Relaxed structures from a DFT study of interstitial O near the interface of SiO2 on Si(001) under 1.5% biaxial tension

They can include metastable forms and reference structures, such as a clean host or a free molecule. Learned potentials proposed many of the starting structures, and made any amorphous part.

A periodic cell (H6O70Si133, charge -2), relaxed in r2SCAN:
209
Lattice="11.0519 0 0 0 11.0519 0 0.5807 0.1501 29.684" pbc="T T T"
O 2.85 8.314 0.165
O 8.446 2.736 0.272
Si 1.691 7.219 0.646
Si 1.317 1.283 0.738
Si 4.452 4.183 0.687
Si 3.975 9.443 0.663
Si 7.354 1.601 0.802
Si 7.591 7.501 0.804
Si 9.291 9.24 0.765
Si 9.557 3.809 0.889
Si 2.868 5.51 1.873
Si 5.669 8.337 1.94
Si 2.868 0.018 1.987
Si 8.455 5.596 1.984
Si 0.094 8.333 1.982
Si 5.763 2.82 2.067
Si 8.425 11.009 2.088
Si 0.053 2.637 2.175
Si 4.297 1.402 3.321
Si 1.516 4.136 3.311
Si 4.301 6.877 3.265
Si 7.088 4.231 3.403
Si 9.873 6.884 3.376
Si 1.479 9.704 3.355
Si 6.955 9.712 3.398
Si 9.781 1.276 3.51
Si 2.911 8.281 4.606
Si 8.417 8.29 4.646
Si 5.629 0.044 4.727
Si 2.91 2.778 4.655
Si 8.429 2.779 4.715
Si 0.181 5.504 4.702
Si 5.65 5.558 4.697
Si 0.151 11.008 4.787
Si 1.539 1.393 6.041
Si 9.84 4.127 6.048
Si 4.284 4.156 6.026
Si 1.564 6.911 6.011
Si 7.053 6.93 6.035
Si 4.257 9.665 6.015
Si 7.038 1.414 6.057
Si 9.789 9.63 6.061
Si 8.443 5.52 7.342
Si 0.151 8.259 7.348
Si 0.16 2.755 7.384
Si 5.666 2.792 7.366
Si 2.927 5.543 7.365
Si 5.664 8.315 7.357
Si 2.903 11.05 7.357
Si 8.432 11.061 7.364
Si 4.288 1.397 8.681
Si 9.819 1.374 8.734
Si 1.546 4.152 8.7
Si 7.07 4.153 8.711
Si 4.309 6.923 8.727
Si 9.833 6.88 8.693
Si 1.519 9.66 8.693
Si 7.044 9.692 8.712
Si 2.946 2.792 10.016
Si 5.712 5.541 10.047
Si 11.206 5.499 10.028
Si 2.905 8.305 10.039
Si 8.444 8.271 9.983
Si 11.213 11.03 10.043
Si 5.659 11.098 10.015
Si 8.435 2.769 10.058
Si 1.573 1.404 11.333
Si 9.808 9.616 11.346
Si 7.008 1.414 11.403
Si 9.837 4.141 11.406
Si 4.335 4.159 11.39
Si 1.542 6.867 11.367
Si 7.111 6.91 11.395
Si 4.288 9.73 11.357
Si 5.693 8.34 12.629
Si 8.384 10.993 12.617
Si 2.953 0.088 12.71
Si 11.248 2.739 12.674
Si 2.964 5.53 12.715
Si 11.164 8.199 12.671
Si 5.68 2.828 12.806
Si 8.484 5.527 12.774
Si 1.506 9.658 13.838
Si 9.785 1.306 13.875
Si 1.608 4.095 14.035
Si 4.356 7.002 14.005
Si 7.045 9.648 14.047
Si 4.324 1.438 14.189
Si 7.097 4.207 14.186
Si 9.861 6.861 14.188
Si 3.001 8.521 15.192
Si 11.072 10.866 15.156
Si 8.544 2.672 15.323
Si 11.283 5.374 15.435
Si 8.385 8.264 15.448
Si 5.803 11.109 15.44
Si 3.089 2.982 15.539
Si 5.799 5.814 15.456
O 1.057 0.812 15.952
O 2.046 7.809 16.325
Si 10.268 3.619 16.581
Si 4.215 9.884 16.618
Si 7.502 1.115 16.721
Si 4.26 4.629 16.662
Si 9.597 9.805 16.67
Si 0.835 1.987 17.034
O 2.349 2.594 17.018
Si 1.682 6.384 16.975
Si 6.963 7.203 17.029
O 8.577 11.004 17.235
O 3.049 5.553 17.32
H 3.302 10.806 17.356
O 5.113 3.918 17.869
H 9.867 4.022 17.95
O 10.277 8.97 17.938
O 6.954 1.964 18.027
Si 5.469 8.663 18.14
O 0.361 1.23 18.394
O 0.949 6.833 18.357
Si 6.421 3.37 18.631
O 7.613 4.48 18.68
O 9.524 6.532 18.806
Si 10.693 7.657 18.816
Si 7.968 6.066 18.91
O 6.11 9.916 19.033
O 4.832 7.657 19.303
Si 11.098 1.203 19.965
O 5.926 3.094 20.139
O 9.495 1.151 20.298
O 11.045 8.223 20.299
O 4.78 0.746 20.54
O 7.687 6.33 20.51
Si 5.763 10.513 20.499
O 0.709 2.539 20.571
O 0.662 10.866 20.564
O 3.326 2.901 20.776
Si 4.625 7.785 20.909
Si 4.806 2.306 20.986
O 1.699 4.954 21.142
O 7.16 11.012 21.134
O 3.096 7.337 21.233
Si 11.031 9.547 21.222
O 4.999 9.322 21.318
Si 8.709 0.259 21.416
Si 1.872 3.333 21.358
O 9.474 9.889 21.537
O 5.56 6.814 21.803
Si 2.386 6.12 22.039
Si 7.032 6.171 21.979
O 5.292 2.502 22.524
O 6.975 4.613 22.454
O 0.759 9.24 22.601
O 8.808 1.051 22.813
O 1.665 2.881 22.893
O 3.535 5.329 22.864
O 1.343 6.734 23.109
O 7.804 7.003 23.145
Si 6.234 3.502 23.387
H 2.066 3.379 23.613
Si 0.654 8.069 23.71
O 10.164 7.739 23.986
O 7.253 2.579 24.245
Si 8.186 1.248 24.283
O 5.319 4.324 24.439
Si 3.963 5.19 24.405
Si 8.705 7.288 24.465
O 7.338 10.954 24.681
O 4.179 6.653 25.043
O 2.731 4.354 25.063
O 1.355 8.543 25.075
O 9.446 1.518 25.266
O 8.841 5.899 25.305
O 8.109 8.502 25.383
H 2.833 10.567 25.427
O 5.589 8.912 25.469
Si 7.02 9.685 25.666
O 0.79 2.748 25.908
Si 2.188 9.454 26.133
Si 4.677 7.736 26.15
Si 10.345 2.273 26.383
Si 2.07 3.638 26.362
O 9.548 3.658 26.732
O 3.357 8.476 26.749
Si 9.133 5.237 26.764
O 3.222 2.709 27.007
O 5.445 4.179 27.145
O 7.018 10.347 27.15
O 5.54 6.872 27.232
O 1.177 10.077 27.239
O 1.655 4.826 27.355
O 10.364 6.079 27.434
O 10.582 1.158 27.544
O 5.434 1.461 27.479
O 7.752 5.386 27.584
Si 4.665 2.868 27.732
Si 6.159 5.482 27.832
Si 6.237 0.243 28.225
Si 0.601 5.59 28.316
Si 11.258 10.898 28.264
O 10.146 9.877 28.862
O 1.421 6.797 29.011
O 5.19 10.341 29.011
H 7.88 7.402 29.053
O 7.32 0.96 29.176
O 4.475 3.194 29.303
O 11.079 4.499 29.342
H 2.439 2.352 29.414
O 5.874 5.412 29.424
O 1.036 0.327 29.551

A periodic cell (H6O70Si133), relaxed in r2SCAN:
209
Lattice="11.0519 0 0 0 11.0519 0 0.5807 0.1501 29.684" pbc="T T T"
O 2.849 8.307 0.154
O 8.447 2.732 0.253
Si 4.449 4.172 0.645
Si 1.687 7.206 0.599
Si 3.976 9.438 0.619
Si 1.306 1.274 0.703
Si 7.578 7.492 0.748
Si 9.289 9.236 0.71
Si 7.352 1.594 0.758
Si 9.565 3.808 0.839
Si 2.862 5.499 1.841
Si 8.443 5.592 1.941
Si 0.088 8.322 1.941
Si 5.665 8.323 1.908
Si 2.862 0.011 1.956
Si 5.756 2.809 2.034
Si 0.05 2.639 2.148
Si 8.42 11.002 2.052
Si 4.291 6.864 3.234
Si 4.289 1.393 3.289
Si 1.507 4.136 3.285
Si 9.859 6.88 3.335
Si 1.469 9.693 3.319
Si 7.081 4.22 3.364
Si 6.949 9.702 3.361
Si 9.774 1.27 3.472
Si 2.899 2.768 4.641
Si 2.894 8.267 4.595
Si 8.403 8.28 4.637
Si 5.619 0.03 4.707
Si 8.418 2.766 4.701
Si 0.161 5.503 4.685
Si 5.641 5.542 4.677
Si 0.138 11 4.766
Si 1.522 1.383 6.023
Si 7.019 1.402 6.042
Si 4.272 4.145 6.013
Si 9.822 4.125 6.03
Si 1.54 6.899 6.006
Si 7.034 6.917 6.016
Si 9.774 9.627 6.048
Si 4.24 9.656 5.997
Si 8.419 5.511 7.347
Si 11.192 2.747 7.381
Si 5.647 2.778 7.376
Si 2.904 5.523 7.375
Si 5.642 8.299 7.354
Si 11.183 8.255 7.359
Si 2.88 11.039 7.359
Si 8.41 11.052 7.374
Si 4.26 1.383 8.689
Si 9.799 1.374 8.735
Si 1.524 4.124 8.717
Si 7.045 4.146 8.721
Si 4.283 6.914 8.728
Si 9.809 6.87 8.697
Si 1.495 9.657 8.706
Si 7.012 9.68 8.713
Si 11.185 5.488 10.048
Si 8.409 8.26 10.005
Si 5.63 11.088 10.042
Si 2.916 2.751 10.068
Si 8.419 2.767 10.084
Si 5.67 5.527 10.068
Si 2.88 8.295 10.069
Si 11.182 11.029 10.067
Si 1.526 1.365 11.408
Si 6.984 1.409 11.413
Si 4.304 4.137 11.422
Si 9.827 4.138 11.438
Si 1.518 6.856 11.392
Si 7.071 6.893 11.408
Si 9.759 9.629 11.356
Si 4.255 9.721 11.399
Si 11.106 8.188 12.672
Si 5.686 8.354 12.666
Si 8.347 11.009 12.658
Si 11.213 2.727 12.75
Si 5.68 2.825 12.84
Si 2.913 5.491 12.763
Si 8.44 5.514 12.8
Si 2.925 11.096 12.825
Si 9.688 1.356 13.936
Si 4.371 6.928 14.017
Si 1.376 9.59 13.968
Si 1.555 4.092 14.134
Si 6.999 9.682 14.097
Si 4.302 1.463 14.227
Si 7.136 4.149 14.233
Si 9.785 6.906 14.182
Si 3.099 8.546 15.09
Si 10.997 10.948 15.226
Si 11.244 5.5 15.407
Si 8.668 2.794 15.473
Si 5.874 5.806 15.47
Si 8.382 8.346 15.487
Si 5.731 11.125 15.498
Si 3.125 3.015 15.627
O 1.028 0.925 15.887
Si 7.455 1.246 16.719
Si 4.267 4.753 16.702
Si 4.114 9.821 16.694
Si 9.522 9.935 16.756
Si 7.008 7.232 17.046
Si 0.942 1.973 17.121
O 2.515 2.44 17.075
Si 10.71 3.911 17.088
O 3.132 5.855 17.209
Si 1.493 5.965 17.3
O 8.473 11.104 17.266
H 3.139 10.72 17.365
O 6.841 2.09 17.988
O 5.077 4.116 17.968
O 1.059 7.36 18.038
H 9.611 3.883 18.057
O 0.891 4.683 18.079
O 10.132 9.16 18.071
Si 5.473 8.643 18.166
O 0.477 1.082 18.401
Si 6.394 3.491 18.667
O 7.615 4.573 18.696
O 9.656 6.597 18.734
Si 10.74 7.825 18.78
Si 8.089 6.128 18.923
O 6.07 9.94 18.999
O 4.864 7.633 19.314
Si 11.178 1.159 19.975
O 5.944 3.158 20.168
O 9.568 1.091 20.268
O 11.145 8.25 20.289
O 0.748 2.54 20.512
O 7.837 6.4 20.52
Si 5.803 10.515 20.5
O 4.859 0.77 20.571
O 0.76 10.868 20.648
O 3.357 2.891 20.784
Si 4.672 7.776 20.926
Si 4.845 2.333 21.012
O 1.75 4.967 21.122
O 7.241 10.941 21.078
Si 1.891 3.34 21.324
O 3.147 7.335 21.259
O 5.046 9.316 21.312
Si 11.119 9.54 21.271
Si 8.775 0.223 21.399
O 9.56 9.87 21.58
O 5.639 6.795 21.766
Si 2.44 6.103 22.049
Si 7.122 6.189 21.967
O 7.072 4.627 22.431
O 5.34 2.542 22.544
O 0.836 9.193 22.641
O 8.821 1.056 22.774
O 3.602 5.304 22.847
O 1.644 2.896 22.856
O 1.409 6.691 23.144
O 7.849 7.036 23.145
Si 6.312 3.537 23.379
H 2.094 3.359 23.571
Si 0.713 8.02 23.745
O 10.224 7.69 24.016
O 7.315 2.598 24.24
Si 8.221 1.249 24.252
O 5.419 4.383 24.435
Si 4.025 5.186 24.391
Si 8.745 7.288 24.47
O 7.364 10.96 24.658
O 2.812 4.319 25.046
O 4.185 6.656 25.036
O 1.396 8.495 25.121
O 9.487 1.49 25.236
O 8.825 5.89 25.306
O 8.166 8.516 25.382
O 5.634 8.897 25.432
H 2.843 10.561 25.412
Si 7.056 9.683 25.632
O 0.815 2.745 25.864
Si 4.715 7.736 26.125
Si 2.231 9.442 26.137
Si 10.376 2.262 26.341
Si 2.094 3.627 26.321
O 9.573 3.639 26.713
Si 9.134 5.211 26.745
O 3.422 8.495 26.759
O 3.21 2.686 27.015
O 5.432 4.169 27.134
O 7.032 10.337 27.126
O 5.579 6.866 27.208
O 1.663 4.826 27.305
O 1.228 10.065 27.26
O 10.353 6.064 27.43
O 10.62 1.157 27.521
O 5.438 1.452 27.456
O 7.762 5.334 27.595
Si 4.661 2.852 27.708
Si 6.168 5.467 27.802
Si 6.245 0.233 28.181
Si 11.274 10.891 28.233
Si 0.61 5.576 28.267
O 10.145 9.87 28.821
O 1.424 6.786 28.977
H 7.866 7.398 29
O 5.2 10.337 28.988
O 7.323 0.947 29.15
O 4.478 3.165 29.291
O 11.114 4.488 29.321
H 2.426 2.333 29.373
O 5.867 5.407 29.402
O 1.002 0.307 29.568

A periodic cell (H6O70Si133), relaxed in HSE06:
209
Lattice="11.0519 0 0 0 11.0519 0 0.5807 0.1501 29.684" pbc="T T T"
O 2.859 8.312 0.181
O 8.446 2.749 0.281
Si 1.698 7.213 0.621
Si 3.985 9.443 0.643
Si 1.317 1.273 0.71
Si 4.453 4.191 0.657
Si 9.304 9.253 0.734
Si 7.355 1.607 0.775
Si 7.592 7.508 0.78
Si 9.567 3.817 0.866
Si 2.873 5.515 1.863
Si 5.672 8.334 1.929
Si 2.864 0.016 1.971
Si 5.757 2.824 2.044
Si 8.448 5.605 1.965
Si 0.098 8.335 1.958
Si 8.424 11.018 2.068
Si 0.056 2.638 2.156
Si 4.289 1.408 3.293
Si 1.508 4.146 3.288
Si 4.297 6.882 3.252
Si 9.862 6.898 3.346
Si 1.472 9.71 3.336
Si 7.077 4.238 3.376
Si 6.951 9.72 3.37
Si 9.776 1.288 3.488
Si 2.899 2.781 4.64
Si 2.898 8.286 4.603
Si 8.405 8.3 4.638
Si 5.619 0.051 4.708
Si 8.418 2.79 4.706
Si 0.167 5.52 4.683
Si 5.643 5.561 4.691
Si 0.141 11.021 4.779
Si 1.525 1.412 6.032
Si 7.015 1.426 6.036
Si 4.264 4.16 6.01
Si 9.822 4.155 6.027
Si 1.539 6.921 6
Si 7.037 6.942 6.021
Si 9.77 9.648 6.048
Si 4.243 9.68 5.998
Si 8.427 5.543 7.348
Si 11.179 8.276 7.349
Si 5.643 2.799 7.365
Si 11.192 2.787 7.377
Si 2.896 5.542 7.359
Si 5.644 8.328 7.354
Si 2.884 11.061 7.36
Si 8.402 11.078 7.362
Si 4.263 1.409 8.685
Si 9.795 1.404 8.704
Si 1.506 4.178 8.72
Si 7.041 4.172 8.697
Si 4.278 6.925 8.698
Si 9.808 6.911 8.704
Si 1.491 9.674 8.691
Si 7.012 9.715 8.712
Si 5.627 0.059 10.049
Si 2.898 2.787 10.031
Si 8.414 2.793 10.047
Si 5.676 5.559 10.038
Si 2.872 8.29 10.033
Si 8.412 8.306 10.01
Si 11.17 11.06 10.029
Si 11.181 5.555 10.076
Si 1.521 1.387 11.349
Si 4.238 9.698 11.348
Si 7.009 1.44 11.4
Si 4.288 4.177 11.362
Si 9.783 4.182 11.404
Si 1.516 6.929 11.439
Si 7.051 6.946 11.388
Si 9.773 9.68 11.358
Si 11.195 2.768 12.661
Si 2.953 5.535 12.748
Si 11.143 8.335 12.739
Si 5.647 8.356 12.668
Si 2.861 11.042 12.716
Si 8.361 11.036 12.678
Si 5.642 2.846 12.757
Si 8.415 5.581 12.775
Si 9.759 1.384 13.919
Si 4.308 1.333 14.005
Si 1.554 4.098 14.017
Si 6.977 4.284 14.149
Si 4.319 7.022 14.056
Si 9.803 6.969 14.137
Si 1.434 9.719 14.105
Si 6.989 9.679 14.087
Si 8.422 2.781 15.235
Si 2.938 2.649 15.338
Si 11.293 5.54 15.316
Si 2.855 8.33 15.373
Si 10.977 11.054 15.382
Si 5.806 5.908 15.535
Si 8.359 8.335 15.486
Si 5.654 11.089 15.459
O 4.008 3.532 16.156
Si 10.01 3.978 16.447
O 2.247 1.779 16.534
Si 7.323 1.276 16.672
Si 1.779 6.699 16.71
Si 4.131 9.754 16.705
Si 9.417 9.963 16.728
Si 4.338 4.888 16.948
Si 0.724 1.462 16.977
O 11.011 2.876 17.115
Si 7.053 7.226 17.096
O 8.383 0.118 17.211
O 2.964 5.709 17.297
H 9.368 4.69 17.538
H 3.234 10.633 17.5
O 6.766 2.249 17.867
O 0.967 7.389 17.941
O 10.03 9.182 18.044
Si 5.509 8.643 18.192
O 5.153 4.424 18.271
O 0.595 0.794 18.442
Si 6.43 3.556 18.768
Si 10.718 7.888 18.757
O 7.709 4.55 18.899
O 9.674 6.643 18.853
Si 8.124 6.135 19.013
O 6.099 9.931 19.037
O 4.876 7.633 19.333
Si 11.259 1.105 19.979
O 6.021 3.011 20.211
O 11.233 8.349 20.218
O 9.646 1.064 20.273
O 0.827 2.537 20.378
Si 5.848 10.473 20.547
O 7.844 6.458 20.592
O 4.87 0.697 20.666
O 3.411 2.859 20.778
O 0.842 10.913 20.806
Si 4.689 7.746 20.945
Si 4.876 2.267 21.058
O 1.798 4.936 21.079
O 7.297 10.924 21.079
Si 1.931 3.309 21.272
O 3.16 7.316 21.276
Si 11.179 9.549 21.302
Si 8.83 0.21 21.404
O 5.114 9.264 21.358
O 9.614 9.861 21.594
O 5.623 6.742 21.79
Si 2.451 6.071 22.039
Si 7.117 6.183 22.016
O 7.078 4.613 22.453
O 5.338 2.523 22.586
O 0.863 9.13 22.664
O 8.849 1.046 22.777
O 1.622 2.852 22.787
O 3.593 5.275 22.859
O 1.386 6.629 23.117
O 7.811 7.024 23.213
Si 6.32 3.523 23.401
H 2.042 3.304 23.523
Si 0.71 7.953 23.752
O 10.215 7.652 24.011
O 7.332 2.582 24.243
Si 8.246 1.241 24.253
O 5.418 4.366 24.449
Si 4.028 5.173 24.399
Si 8.745 7.28 24.507
O 7.398 10.953 24.672
O 4.209 6.647 25.028
O 2.811 4.324 25.062
O 1.389 8.406 25.136
O 9.508 1.499 25.233
O 8.837 5.888 25.344
O 8.192 8.521 25.414
O 5.662 8.888 25.443
H 2.793 10.509 25.356
Si 7.075 9.685 25.651
O 0.826 2.748 25.876
Si 4.732 7.727 26.119
Si 2.216 9.397 26.119
Si 10.39 2.259 26.347
Si 2.102 3.632 26.337
O 9.587 3.631 26.731
O 3.434 8.486 26.74
Si 9.146 5.201 26.776
O 3.22 2.697 27.03
O 7.027 10.351 27.137
O 5.454 4.162 27.153
O 5.588 6.854 27.204
O 1.221 10.033 27.242
O 1.665 4.818 27.33
O 10.637 1.139 27.509
O 5.434 1.456 27.492
O 10.364 6.053 27.459
O 7.774 5.33 27.62
Si 4.666 2.86 27.73
Si 6.179 5.465 27.815
Si 6.25 0.24 28.204
Si 11.294 10.879 28.226
Si 0.622 5.574 28.295
O 10.168 9.877 28.846
O 1.44 6.779 29.003
H 7.883 7.41 29.033
O 5.218 10.341 29.019
O 7.328 0.957 29.169
O 4.472 3.192 29.305
H 2.457 2.349 29.41
O 11.122 4.5 29.357
O 5.868 5.419 29.41
O 1.048 0.312 29.536

A periodic cell (H6O70Si133, charge -1, net moment 1 μB), relaxed in HSE06:
209
Lattice="11.0519 0 0 0 11.0519 0 0.5807 0.1501 29.684" pbc="T T T"
O 2.862 8.308 0.183
O 8.447 2.741 0.288
Si 1.701 7.207 0.627
Si 3.986 9.44 0.649
Si 1.319 1.277 0.723
Si 4.464 4.185 0.662
Si 9.307 9.249 0.739
Si 7.356 1.599 0.785
Si 7.597 7.502 0.788
Si 9.565 3.815 0.873
Si 2.88 5.508 1.866
Si 5.676 8.329 1.934
Si 8.45 5.598 1.977
Si 0.1 8.325 1.964
Si 2.863 11.061 1.98
Si 5.759 2.813 2.054
Si 8.428 11.009 2.075
Si 0.059 2.641 2.166
Si 4.292 1.398 3.306
Si 1.518 4.14 3.3
Si 4.303 6.872 3.257
Si 1.475 9.696 3.343
Si 7.082 4.225 3.386
Si 9.868 6.887 3.358
Si 6.957 9.71 3.381
Si 9.782 1.278 3.492
Si 2.903 8.273 4.61
Si 5.625 0.038 4.722
Si 2.905 2.773 4.656
Si 8.424 2.774 4.715
Si 0.173 5.51 4.698
Si 5.647 5.548 4.697
Si 8.41 8.288 4.652
Si 0.144 11.006 4.783
Si 1.528 1.391 6.036
Si 9.83 4.134 6.038
Si 4.276 4.152 6.026
Si 1.549 6.909 6.014
Si 7.041 6.924 6.03
Si 4.247 9.663 6.009
Si 7.025 1.411 6.052
Si 9.778 9.635 6.06
Si 0.146 2.757 7.388
Si 5.653 2.784 7.382
Si 2.909 5.535 7.379
Si 8.428 5.519 7.354
Si 5.647 8.307 7.364
Si 11.189 8.262 7.364
Si 2.886 11.044 7.367
Si 8.412 11.06 7.381
Si 4.267 1.389 8.691
Si 9.803 1.383 8.735
Si 1.529 4.141 8.716
Si 7.052 4.154 8.723
Si 4.287 6.921 8.733
Si 9.816 6.88 8.701
Si 1.498 9.662 8.71
Si 7.016 9.689 8.719
Si 11.189 5.5 10.05
Si 8.415 8.269 10.005
Si 5.629 11.09 10.047
Si 2.92 2.769 10.053
Si 8.421 2.772 10.083
Si 5.679 5.536 10.066
Si 2.882 8.3 10.071
Si 11.187 11.043 10.063
Si 9.767 9.641 11.35
Si 1.54 1.386 11.383
Si 6.988 1.413 11.412
Si 4.312 4.142 11.41
Si 9.824 4.148 11.43
Si 1.521 6.862 11.396
Si 7.07 6.91 11.405
Si 4.25 9.727 11.4
Si 11.215 2.732 12.723
Si 11.123 8.22 12.669
Si 5.659 8.335 12.667
Si 8.347 11.008 12.655
Si 5.679 2.826 12.834
Si 2.933 5.499 12.754
Si 8.435 5.524 12.787
Si 2.897 11.105 12.797
Si 9.704 1.357 13.915
Si 1.437 9.602 13.946
Si 4.341 6.958 14.022
Si 1.558 4.095 14.098
Si 9.79 6.919 14.148
Si 6.98 9.678 14.078
Si 4.298 1.446 14.201
Si 7.132 4.158 14.22
Si 2.918 8.359 15.239
Si 11.004 10.92 15.18
Si 8.689 2.808 15.447
Si 11.252 5.513 15.361
Si 5.845 5.803 15.449
Si 8.359 8.325 15.457
Si 5.706 11.102 15.496
Si 3.113 3.004 15.586
O 1.01 0.873 15.907
Si 4.098 9.769 16.648
Si 7.456 1.235 16.662
Si 4.261 4.72 16.683
Si 9.514 9.913 16.694
O 2.49 2.44 17.027
Si 10.656 3.893 16.99
Si 6.988 7.22 17.029
Si 0.918 1.979 17.083
O 3.122 5.779 17.244
O 8.475 11.088 17.205
Si 1.486 5.938 17.269
H 3.177 10.673 17.39
O 5.088 4.063 17.928
O 6.874 2.073 17.957
H 9.587 3.876 17.994
O 0.838 4.654 18.003
O 1.046 7.312 18.046
O 10.137 9.136 18.006
Si 5.457 8.645 18.145
O 0.471 1.147 18.41
Si 6.404 3.46 18.634
O 7.606 4.559 18.697
O 9.632 6.601 18.734
Si 10.728 7.813 18.744
Si 8.073 6.117 18.903
O 6.069 9.928 18.997
O 4.878 7.633 19.318
Si 11.166 1.189 19.971
O 5.938 3.124 20.135
O 11.127 8.271 20.249
O 9.559 1.118 20.278
O 7.827 6.381 20.51
Si 5.799 10.509 20.485
O 4.843 0.754 20.574
O 0.733 2.546 20.565
O 0.741 10.886 20.627
O 3.353 2.885 20.788
Si 4.687 7.777 20.919
Si 4.842 2.319 20.99
O 1.758 4.963 21.149
O 7.229 10.958 21.071
Si 11.101 9.553 21.228
Si 1.897 3.337 21.342
O 3.165 7.332 21.263
O 5.055 9.315 21.316
Si 8.764 0.231 21.386
O 9.545 9.878 21.548
O 5.652 6.809 21.779
Si 7.13 6.188 21.957
Si 2.446 6.114 22.053
O 7.061 4.632 22.439
O 5.341 2.541 22.52
O 0.814 9.207 22.603
O 8.816 1.032 22.781
O 1.676 2.896 22.88
O 3.596 5.324 22.873
O 1.408 6.718 23.133
O 7.877 7.019 23.14
Si 6.301 3.53 23.365
H 2.117 3.376 23.584
Si 0.714 8.052 23.718
O 10.233 7.72 24.031
Si 8.22 1.251 24.25
O 7.307 2.591 24.223
O 5.402 4.353 24.434
Si 4.028 5.186 24.405
Si 8.757 7.298 24.465
O 7.368 10.971 24.689
O 2.808 4.341 25.073
O 4.217 6.647 25.057
O 1.414 8.549 25.078
O 9.486 1.517 25.228
O 8.856 5.912 25.316
O 8.158 8.521 25.374
H 2.871 10.593 25.447
O 5.637 8.903 25.465
Si 7.059 9.69 25.65
O 0.823 2.749 25.887
Si 4.718 7.736 26.144
Si 2.236 9.46 26.13
Si 10.377 2.27 26.341
Si 2.101 3.634 26.342
O 9.582 3.651 26.714
O 3.41 8.49 26.75
Si 9.151 5.224 26.751
O 3.228 2.7 27.026
O 7.031 10.342 27.146
O 5.459 4.17 27.15
O 5.572 6.869 27.235
O 1.218 10.065 27.249
O 1.665 4.814 27.342
O 10.371 6.064 27.447
O 10.612 1.15 27.507
O 5.442 1.458 27.49
O 7.773 5.358 27.588
Si 4.675 2.863 27.726
Si 6.181 5.474 27.817
Si 6.252 0.237 28.208
Si 11.28 10.898 28.232
Si 0.617 5.575 28.297
O 10.166 9.882 28.85
O 1.438 6.776 29.008
H 7.894 7.4 29.04
O 5.214 10.343 29.021
O 7.33 0.953 29.173
O 4.482 3.192 29.3
H 2.474 2.347 29.425
O 11.104 4.502 29.352
O 5.892 5.406 29.415
O 1.029 0.339 29.541
